A neutral interstitial H atom in SnSi$_{13}$ in I$\bar{4}$m2 (28-atom cell, Sn-rich) was studied in PBEsol, where its energy of formation equals 1.21 eV.

A neutral vacant Nb site (site 4 of 5) in Nb$_{11}$W in Immm (36-atom cell, Nb-rich) was studied in PET-OMat-S (machine-learned potential), where its energy of formation equals 2.69 eV.

Neutral antisite In on the Zn sublattice in ZnInF$_{5}$ in C2/c (28-atom cell, from the pure elements) was studied in SevenNet-0 (machine-learned potential), where its energy of formation equals -0.26 eV.

A neutral vacant Se site (site 3 of 3) in SnGeSSe$_{3}$ in C2/m (24-atom cell, from the pure elements) was studied in rVV10 (remark: doubtful: it relaxed to a cell whose proportions differ from the given one's by over 8%), where its energy of formation equals 0.20 eV.

Within HSE06, a neutral vacant Ga site in Ba$_{3}$AuGa in Fmmm (30-atom cell, from the pure elements) (remark: doubtful: it includes the strain energy of another functional's geometry) is found to have an energy of formation of 1.75 eV.

Within r2SCAN, neutral antisite Au on the Pd sublattice (site 4 of 5) in Pd$_{14}$AuBi in P4/mmm (32-atom cell, from the pure elements) is found to have an energy of formation of -0.27 eV.

A neutral As-on-In antisite (site 2 of 4) in In7P3As4 in Imm2 (28-atom cell, from the pure elements) was studied in PBEsol, where its energy of formation equals 1.65 eV.

Within r2SCAN+SOC, a neutral vacant Rh site (site 1 of 4) in Sc$_{2}$TaRh$_{9}$ in P4/mmm (48-atom cell, from the pure elements) (remark: doubtful: it includes the strain energy of another functional's geometry) is found to have an energy of formation of 2.50 eV.

A neutral Hf vacancy in HfPt7 in C2/m (32-atom cell, Pt-rich) was studied in PET-OMat-S (machine-learned potential), where its energy of formation equals 0.54 eV.

A neutral vacant W site in Ti$_{2}$WRu in P4/mmm (32-atom cell, from the pure elements) was studied in r2SCAN+D3(BJ), where its energy of formation equals 2.73 eV.

Within r2SCAN+rVV10, a neutral Ga vacancy (site 3 of 4) in Ga4Al4P7As in P1 (32-atom cell, from the pure elements) (remark: doubtful: it includes the strain energy of another functional's geometry) is found to have an energy of formation of 4.86 eV.

Neutral antisite Cu on the Al sublattice (9-fold site) in PtCu$_{2}$Al$_{2}$ in P3m1 (30-atom cell, from the pure elements) was studied in PBEsol, where its energy of formation equals 1.14 eV.

Neutral antisite Ti on the vanadium sublattice in TiV$_{2}$Mn in Immm (36-atom cell, from the pure elements) was studied in r2SCAN+rVV10, where its energy of formation equals 0.24 eV.

Within LDA, a neutral interstitial N atom in Pd$_{5}$AuCu$_{2}$ in I4/mmm (32-atom cell, from the pure elements) (remark: doubtful: it includes the strain energy of another functional's geometry) is found to have an energy of formation of 0.81 eV.

Within r2SCAN, a neutral vacant Au site (site 1 of 5) in PtAu$_{15}$ in P$\bar{6}$m2 (32-atom cell, Pt-rich) is found to have an energy of formation of 0.29 eV.

The neutral Ni self-interstitial in SrNiGe$_{2}$ in P2/m (32-atom cell, from the pure elements) was studied in AM05 (remark: doubtful: it includes the strain energy of another functional's geometry), where its energy of formation equals 0.93 eV.